First-principles data

Compound; Case; Method; Hirshfeld charge on the Ir atom [e]; Hirshfeld charge on the cyclopentadienyl ligand [e]; Hirshfeld charge on the acetonitrile ligand [e]
gaseous IrCp(NCMe); name: (acetonitrile)(cyclopentadienyl)iridium; ωB97X-D3(BJ); 0.12; 0.07; -0.19